Calculated properties

formula & space group & case & functional & remark & result \\
\hline
gas-phase ligand exchange SiHCl3 + Al(N(CH3)2)3 → SiCl3N(CH3)2 + AlH(N(CH3)2)2 & - & - & ωB97X-D3(BJ) & - & ΔS_rxn at 298 K and 1 bar 25.2 J/(mol K); reaction zero-point energy change ΔE_ZPE -2.5 kJ mol⁻¹ \\
amorphous In-Ga oxide (In:Ga = 3:1) & - & In atom (bonded to 6 O; to 5 O without the defect; 2.66 Å from the defect) at interstitial H (charge +1; as a hydroxyl; nearest metals In at 2.5 Å, In at 2.7 Å, In at 2.7 Å, In at 2.9 Å and In at 3.2 Å) & DFT (r2SCAN) & not checked against measurements; a learned potential made the glass; without the cell's charged background, about 0.2 eV higher per unit of positive charge; with the core hole its sign may differ & initial-state contribution to the In 1s binding energy shift from the average over In atoms in the defect-free film 0.35 eV; initial-state In 1s core-level binding energy shift relative to the same atom in the defect-free structure 0.37 eV \\
one Ta atom on free-standing monolayer 1H-MoS2 with one S vacancy in the upper face & - & where it lands from below & r2SCAN+rVV10 & - & Bader charge of Ta 1.46 e; Hirshfeld-partitioned spin magnetization on Ta 0.10 Bohr magnetons; total spin moment of the cell 1 Bohr magnetons; nearest-neighbour Ta–S distance 2.30 Å; nearest-neighbour Ta–Mo distance 2.33 Å \\
amorphous In-Ga-Zn oxide (In:Ga:Zn = 1:3:2) & - & O atom (bonded to 2 Ga and 1 Zn; 3.62 Å from the defect) at interstitial H (charge +1; as a hydroxyl; nearest metals Zn at 2.4 Å, Zn at 2.5 Å, Ga at 2.6 Å, Zn at 2.7 Å and In at 2.7 Å) & DFT (r2SCAN) & such values missed their lab check; a learned potential made the glass; the sign means little, as η is near 1 & ¹⁷O quadrupolar coupling constant C_Q -2.50 MHz; asymmetry η_Q of the quadrupole coupling tensor 0.99 \\
bare TiN(100) slab & - & reaction SiH3(nBu) → C4H11Si* + H* (by C-H scission, with the H going to the surface's N; SiH3(nBu) = butylsilane), 1.16 nm² cell & r2SCAN+rVV10 & not checked against measurements & energy of the adsorbed products relative to the separated reactants, with surface annealing -0.25 eV \\
monoclinic (P21/c) HfO2 with Al on 12.5% of the cation sites and compensating vacancies on 3.12% of the O sites, with the dopants filling adjacent cation planes in turn, normal to the polar phase's a axis & - & stress-free, Hf28Al4O62 cell & r2SCAN+rVV10 & - & ⟨ε^S⟩, static relative permittivity 17.1; lowest principal static dielectric constant at constant strain 14.3; median principal value of the static relative permittivity tensor, constant strain 18.1; ε_max^S (static, largest principal value) 18.9 \\
bare Pt(111) & - & one impact of a neutral 14.3 eV Xe atom, incident at 45° from the normal, on a line that passes 1.61 Å from Pt at the top and 0.84 Å from Pt at the top, slab at 0 K, at the moment of the greatest force on the projectile & DFT (r2SCAN) & not checked against measurements; one trajectory, not a mean & potential energy relative to the slab at rest and the projectile at infinity 3.88 eV \\
clean Si0.75Ge0.25(001)-(2×1) & - & reaction SiH2Cl2(g) → SiHCl2* + H* (dissociative adsorption) at the two atoms of one dimer (bare Si and bare Si), 2.41 nm² cell & transition-state theory on r2SCAN+rVV10 & this method missed its lab check on barriers; one random arrangement of the alloy & log10 of the reaction rate per free site in s⁻¹ from the gas at 1 Torr and 400 °C 2.5; log10 of the reaction rate per free site in s⁻¹ from the gas at 1 Torr and 600 °C 2.3; log10 of the reaction rate per free site in s⁻¹ from the gas at 1 Torr and 800 °C 2.2; log10 of the reaction rate per free site in s⁻¹ from the gas at 1 Torr and 1000 °C 2.1; log10(k/s⁻¹) from the adsorbed state at 400 °C 10.1; log10(k/s⁻¹) from the adsorbed state at 600 °C 10.4 \\
amorphous In-Ga-Zn-O (In:Ga:Zn = 3:1:2) & - & O atom (bonded to 3 In and 1 Ga; 3.26 Å from the defect) at interstitial H (charge -1; as a hydroxyl; nearest metals In at 2.6 Å, In at 2.7 Å, In at 3.0 Å, In at 3.0 Å and In at 3.1 Å) & HSE06 on r2SCAN geometries & such values missed their lab check; a learned potential made the glass; the structure isn't a minimum in HSE06; it may ionize in a larger cell; metals trap two of the electrons, and in HSE06 such forms are almost never as stable as charge +1; includes a lasting rearrangement of the glass & ¹⁷O quadrupolar coupling constant C_Q 3.48 MHz \\
a 3-atom W cluster on Ti(0001) & - & - & DFT-PBEsol & the slab's magnetism may be an artefact; the same calculation in r2SCAN+rVV10 missed its lab check; reactions weren't searched for, so a lower one may exist & energy of the configuration with broken surface bonds relative to the lowest-energy intact one -0.89 eV \\
isolated neutral La–W atom pair & - & lowest electronic state found, the interaction energy over the bare nuclei's repulsion & scalar-relativistic r2SCAN & not checked against measurements; r2SCAN's free La atom has a configuration that isn't the lowest in CCSD(T); lacks spin-orbit coupling, which matters here & screening function at r = 1.8 Å 9.81e-05; screening function at r = 2 Å -5.59e-05; screening function at r = 2.2 Å -0.000107 \\
indium gallium zinc oxide & P2/m, No. 10 & Vac_Ga–Vac_O center, with its cations ordered, on the O site with 2 Ga + 2 Zn neighbours at a mean 1.99 Å, net spin 2 μB at charge +1 and 1 μB at charge 0 & HISS + one-dimensional multiphonon theory with HSE06 coupling & one charge is never the lowest (negative U); from an extrapolated curve; near or past the s-wave limit, so it only shows fast capture; such values missed their lab check badly, and real capture can be far faster & direct multiphonon hole capture cross-section at 300 K, charge state 0 2e-14 cm² \\